First-principles data

p(2×1)-O/W(110) (0.5 ML, threefold hollow), surface W atom (bonded to O and 10 W, and to Cl of the adsorbate; 1.2 Å below the adsorbate-free surface's top heavy atom; one of 3 alike) beside the adsorbed product of the step HfCl4 → HfCl3* + Cl*, coverage 0.88 per nm²; RPBE ΔSCF on r²SCAN+rVV10 geometries (remark: its lab check passed, but had no case like this; the product may have lower forms); BE(W 4f7/2) relative to the Fermi edge with single-line experimental calibration: 31.58 eV; W 4f7/2 core-level shift with respect to the substrate line: 0.19 eV
Al(111) (clean surface), W atom (in F5W; bonded to 5 F, and to Al of the surface) of the adsorbed product of the step WF6 → WF5* + F*, coverage 0.91 per nm²; PBEsol ΔSCF on r²SCAN+rVV10 geometries (remark: its lab check passed, but had no case like this; its calibration, in a metal, may not carry over; the product may have lower forms; less sure for a transition metal in a compound); BE(W 4f7/2) relative to the Fermi edge with single-line experimental calibration: 32.71 eV